Computed values

Zn$_2$SSe (No. 115), neutral Zn$_{Se}$, supercell of 32 atoms; DFT-LDA; calculated largest gap near E$_F$: 1.050 eV; calculated HOMO-LUMO gap: 1.050 eV
Sn$_4$S$_7$Se (No. 6); r²SCAN+rVV10; calculated largest gap near E$_F$: 1.222 eV; calculated HOMO-LUMO gap: 1.222 eV
BiSbTe3, sheet; HSE06@PBE; calculated largest gap near E$_F$: 1.192 eV; calculated HOMO-LUMO gap: 1.192 eV
Cs2ZnBr4 (Pnma), Te substituting for Br (site 3 of 3), 1 in 16; HSE06@PBE; calculated largest gap near E$_F$: 1.961 eV; calculated HOMO-LUMO gap: 1.361 eV; net spin magnetization integrated over the cell: 1 μ_B; maximum local spin moment: 0.346 μ_B